First-principles data

We ran r2SCAN+rVV10 on the (011) surface of BaAl2Se4 (space group Cccm) (ending in 2 Se over BaAl2) and found that its filled surface states above valence top is 0.17 eV and its tensile surface stress averaged over directions is 0.6 N/m.
When a rhombohedral TiBaO3(11-20) slab (terminated by half a plane of O over BaTiO) is calculated with r2SCAN, the filled surface states above valence top is 0.25 eV, the empty surface states below conduction bottom is 0.22 eV and the tensile surface stress averaged over directions is 0.4 N/m.
We ran r2SCAN+U on the (110) surface of NaCaMn2(HPO4)2(PO4) (space group C2/c) (ending in O over O and MnH2O) and found that its filled surface states above valence top is 0.14 eV, its empty surface states below conduction bottom is 0.31 eV and its tensile surface stress averaged over directions is 1.6 N/m.
When a PdNiZnF6(10-10) slab (space group P-31c) (terminated by half a plane of Pd2F4 over ZnNiF4) is calculated with r2SCAN+U, the filled surface states above valence top is 0.48 eV and the tensile surface stress averaged over directions is -0.6 N/m.
When the (001) surface of Rb2BeF4 (space group Pnma) (ending in Rb over 2 F) is calculated with r2SCAN, the filled surface states above valence top is 0.20 eV and the tensile surface stress averaged over directions is 0.2 N/m.
We ran r2SCAN+U on the (01-12) surface of FeCrO3 (space group R-3) (ending in 2 O over Fe) and found that its filled surface states above valence top is 0.24 eV and its tensile surface stress averaged over directions is 0.5 N/m.
When a MgSrAsF(101) slab (space group P4/nmm) (terminated by Sr over MgF) is calculated with r2SCAN, the filled surface states above valence top is 0.23 eV and the tensile surface stress averaged over directions is 0.3 N/m.
When an AlSiSe3(10-12) slab (space group P-31m) (terminated by half a plane of Se over half a plane of Se, AlSi, half a plane of Se and 2 Se) is calculated with r2SCAN+rVV10, the filled surface states above valence top is 0.12 eV and the tensile surface stress averaged over directions is 0.2 N/m.